DFT results

Hg₅ZnS₄Te₂ in P3m1 by Stillinger-Weber (force field) -> cell volume per atom 26 Å3/atom
Hf₂Co in I4/mcm by PBEsol -> cell volume per atom 17 Å3/atom
TaNbIr₆ in P-6m2, +3% biaxial strain in the (0001) plane by PBEsol -> cell volume per atom 15 Å3/atom
Fe3Co4Pd3 in P3m1 by EAM (force field) -> cell volume per atom 13 Å3/atom